Simulation summary

According to DFT-r2SCAN, a sheet of SiH [P-3m1] (3 layers) has an electron affinity (EA) of 2.94 eV.